formula; space group; system; functional; remark; calculated band gap [eV]
Cs6ZnSnS6; Cm; -1.2% biaxial strain in the (100) plane; DFT-PBEsol; -; 1.95
cubic Cs2LiLaBr6; Fm-3m; using the Cs2LiLaI6 cell parameters; PBE0@PBE; doubtful: the result may have an error that comes from the set-up or the analysis; 7.93
rhombohedral AgHF2; R-3m; at 8 GPa; HSE06@PBE; -; 3.31
In2AlPAs2; Cm; -; HSE06@PBE; -; 1.09
orthorhombic PdNiGe2; Pmn2_1; uniaxial [010] strain of +1.2%; DFT-PBEsol; -; 0.00
rhombohedral LuInO3; R-3c; -; hybrid DFT (HSE06); -; 3.17
Sb2Te3; -; freestanding sheet, ε_biax = +3% in plane; PBE+D3(BJ); -; 0.49
cubic AuIn5S8; F-43m; -; DFT-PBEsol; -; 0.00